With r²SCAN+D3(BJ), we obtain for neutral interstitial Hf in trigonal Ti$_{3}$ZrHf$_{4}$S$_{16}$ (space group P$\bar{3}$m1, No. 164) (24-site supercell) (remark: doubtful) a total magnetization of the cell of 0.000 μB. Calculations on Bi-site Pb in monoclinic BiSbO$_{4}$ (space group C2/c, No. 15) (dopant: Pb, 25%) with r²SCAN yield a total magnetization of the cell of 1 μB and a largest on-site spin moment of 0.245 μB. With GGA-PBEsol, we obtain for a neutral B vacancy (next to 5 B and 1 P) in B6P (space group R-3m) (28-atom cell) (remark: doubtful) a total magnetization of the cell of 0.007 μB and a largest on-site spin moment of 0.001 μB. With GGA-PBEsol, we obtain for Al substituting for Cd in a sheet of CdI2 (under +2.25% of biaxial strain in its plane, 14.3% Al) (remark: doubtful) a total magnetization of the cell of 1 μB. With r²SCAN+D3(BJ), we obtain for Ga-site Ge in β-GaSe (biaxial ε$_{∥}$ = -0.8% on (0001), doping level 1/16) (remark: doubtful: the moment doesn't fit the electron count, so bands are partly filled on this k-mesh) a total magnetization of the cell of 0.556 μB and a largest on-site spin moment of 0.074 μB. With revPBE, we obtain for a neutral missing Zn atom in orthorhombic Zn$_{2}$MgCdSe$_{2}$Te$_{2}$ (space group Cmm2, No. 35) (32-site supercell) (remark: doubtful) a total magnetization of the cell of 0.492 μB and a largest on-site spin moment of 0.033 μB. With TPSS, we obtain for Al-site Mn (site 2 of 2) in rhombohedral Al$_{2}$RuBiO$_{6}$ (space group R3, No. 146) (dopant: Mn, 12.5%) a total magnetization of the cell of 6.017 μB and a largest on-site spin moment of 2.618 μB. With GGA-PBEsol, we obtain for neutral interstitial N in beta-Si$_{3}$N$_{4}$ (space group P6$_{3}$/m, No. 176) (28-site supercell) a total magnetization of the cell of 1 μB and a largest on-site spin moment of 0.198 μB. Calculations on Al-site Ge (4-fold site) in theta-Al$_{2}$O$_{3}$ (dopant: Ge, 8.33%) with r²SCAN yield a total magnetization of the cell of 1 μB and a largest on-site spin moment of 0.177 μB. Calculations on In-site Pb (site 1 of 4) in rhombohedral Ga$_{3}$In$_{4}$PAs$_{6}$ (space group R3m, No. 160) (dopant: Pb, 8.33%) with GGA-PBE (remark: doubtful) yield a total magnetization of the cell of 0.374 μB and a largest on-site spin moment of 0.041 μB. Calculations on a neutral Mo-on-Se antisite (site 1 of 3) in Mo2Se3Te (space group P3m1) (24-atom cell) with rev-vdW-DF2 yield a total magnetization of the cell of 2 μB and a largest on-site spin moment of 1.424 μB. Calculations on a neutral O vacancy (site 4 of 6) in Ba2SrTi3O9 (space group P4mm) (30-atom cell) with AM05 yield a total magnetization of the cell of 0.062 μB and a largest on-site spin moment of 0.010 μB.